Simulation summary

DFT (r2SCAN) predicts that an In atom (bonded to 6 O; 3.96 Å from the defect) at interstitial H (charge +1; as a hydroxyl; nearest metals Zn at 2.5 Å, In at 2.6 Å, Zn at 2.7 Å, Ga at 2.9 Å and Zn at 2.9 Å) in a-In–Ga–Zn–O with cation ratio In:Ga:Zn = 2:1:1 (remark: such values missed their lab check, which had only other elements; a learned potential made the glass; includes a lasting rearrangement of the glass) has a ¹¹⁵In NMR quadrupolar coupling parameter C_Q of 38 MHz and a η_Q of 0.85. ωB97X-D3(BJ) gives the reactant complex of the gas-phase reaction Ru(C2H5)Cp(CO)2 + C6H5OH → Ru(OC6H5)Cp(CO)2 + C2H6 (singlet; second reactant: a molecular model of a phenolic hydroxyl; surface modeled: an oxidised carbon mask, or a resist) a scissile Ru–C bond distance of 2.13 Å, a Ru-C Mayer bond order (bond broken by the reaction) of 0.89, a scissile H–O bond distance of 0.97 Å, a H-O Mayer bond order (bond broken by the reaction) of 0.95, a ruthenium–oxygen distance for the bond that the reaction forms of 4.70 Å and a Mayer bond order of the new Ru–O bond made by the reaction of 0.00.